DFT results

At the PW6B95-D3(BJ)//ωB97X-D3(BJ) level, the gas-phase oxidative addition of SiH2Cl2 to RhCl(PF3)2 to form Rh(SiH2Cl)Cl2(PF3)2 (remark: the same calculation in ωB97M-V missed its lab check on transition metals' reaction enthalpies; a species has a lower, rearranged form) shows a ΔH_rxn at 298 K of -48.8 kJ mol⁻¹.
At the CCSD(T)//ωB97X-D3(BJ) level, the gas-phase dissociative ionization e⁻ + SbH2(NEtMe) → SbH(NEtMe)⁺ + H + 2 e⁻ (remark: not checked against measurements) shows a thermodynamic threshold (T = 0 K) of 9.20 eV.